Calculated properties

Task: estimate the r2SCAN+rVV10 result for Ga-doped monoclinic Hf0.5Zr0.5O2 (P21/c) with Ga on 6.25% of cation sites and charge-compensating vacancies on 1.56% of O sites (film constrained in plane to the (001) net of the polar phase, biaxially strained by +3%, own lowest-energy orientation, alloy modeled by one Hf15Zr15Ga2O63 SQS).
Answer: mean Born effective charge on Ga atoms 3.46 e, mean Born effective charge on Hf atoms 5.12 e, mean Born effective charge on Zr atoms 5.21 e and mean Born effective charge on O atoms -2.57 e

Q: What does r2SCAN+rVV10 give for wurtzite GaN with Y on 16.7% of the cation sites ((0001) film at +1% biaxial strain, one quasi-random Ga40Y8N48 cell)?
A: The mean Z* of Ga normal to the c axis is 2.69 e, the mean Z*33 of Ga (3 ∥ c) is 2.77 e, the mean Z* of Y normal to the c axis is 3.19 e, the mean Z*33 of Y (3 ∥ c) is 3.53 e, the mean Z* of N normal to the c axis is -2.77 e and the mean Z*33 of N (3 ∥ c) is -2.90 e.